First-principles data

## C2 Tc1 U1 in Pnma
mBEEF results
density of states within about 0.4 eV of the Fermi energy: 1.231 states/eV per atom

## Al3 Ga3 N5 P1 in Pmm2, ε_[010] = -0.5%, uniaxial
r2SCAN results
remark: doubtful: the average over energy may be far from the value at the Fermi level itself, and can even change the other way
density of states within about 0.4 eV of the Fermi energy: 0.031 states/eV per atom

## TiTa2Mo in Fm-3m
rMS-RPBEl results
density of states within about 0.4 eV of the Fermi energy: 1.368 states/eV per atom

## ordered NbMnRuAl0.75Ga0.25 in P-43m
vdW-DF-cx results
density of states within about 0.4 eV of the Fermi energy: 0.875 states/eV per atom
spin polarization P close to the Fermi level: -57.61 %
maximum local spin moment: 0.925 μB

## Hf2 Sn3 Te10 in P-3m1, ε_biax = -1% in the (0001) plane
rev-vdW-DF2 results
density of states within about 0.4 eV of the Fermi energy: 0.460 states/eV per atom
strain energy: 1.653 meV/atom
average in-plane stress (tensile positive): -0.693 GPa

## Mo3 S1 Se7 V1 in Pm
TM results
density of states within about 0.4 eV of the Fermi energy: 0.313 states/eV per atom

## Nb16CuPt in Cmmm, +2.4% biaxial strain in the (010) plane, other dimensions held
HISS+SOC results
density of states within about 0.4 eV of the Fermi energy: 0.830 states/eV per atom

## S1 Se7 Sn3 Ta1 in P3m1, ε_biax = +1% in the (0001) plane
rVV10 results
density of states within about 0.4 eV of the Fermi energy: 0.274 states/eV per atom
strain energy: 1.891 meV/atom
average in-plane stress (tensile positive): 1.129 GPa